| Formula | Space group | System | Functional | Result |
|---|---|---|---|---|
| K$_6$MnO$_4$ | P6$_3$mc, #186 | spins alternating (0001) planes | PBEsol | a 8.449 Å; lattice constant c 6.519 Å; D$_{calc}$ 2.913 g cm⁻³; average nearest-neighbor distance 2.369 Å |
| WReTe$_4$ | P$\bar{6}$m2, #187 | at 1 GPa | rVV10 | a 3.637 Å; lattice constant c 13.72 Å; D$_{calc}$ 9.297 g cm⁻³; average nearest-neighbor distance 2.748 Å; mean Te-site bond distance (CN = 3) 2.748 Å |